Calculated properties

Q: What does DFT (r2SCAN) give for Rh4AuMg3 intermetallic (space group P4/mmm, #123)?
A: The cell length a is 4.404 Å, the lattice parameter c is 6.176 Å, the theoretical density is 9.449 g cm⁻³ and the average nearest-neighbor distance is 2.678 Å.